{"formula": "rhombohedral Ag2CaSrCl6", "sg": "R3", "xc": "vdW-DF3-opt2", "cell volume per atom [A^3/atom]": 26.3}
{"formula": "rhombohedral CsLi2As", "sg": "R-3m", "xc": "GGA-PBEsol", "cell volume per atom [A^3/atom]": 26.5}
{"formula": "Sc2SeS", "sg": "R-3m", "xc": "r2SCAN meta-GGA", "cell volume per atom [A^3/atom]": 19.0}
{"formula": "cubic CsRbCdZnF6", "sg": "F-43m", "xc": "CAM-B3LYP", "cell volume per atom [A^3/atom]": 16.1}
{"formula": "InAl2GaP3As", "sg": "Amm2", "xc": "r2SCAN meta-GGA", "cell volume per atom [A^3/atom]": 22.3}
{"formula": "tetragonal Hg2SnGeAs4", "sg": "I-42m", "xc": "r2SCAN meta-GGA", "cell volume per atom [A^3/atom]": 27.0}
{"formula": "orthorhombic CoRhFeGa", "sg": "Pmmm", "xc": "r2SCAN meta-GGA", "cell volume per atom [A^3/atom]": 12.7}
{"formula": "rhombohedral CsCl3", "sg": "R-3m", "xc": "DFT-LDA", "cell volume per atom [A^3/atom]": 28.1}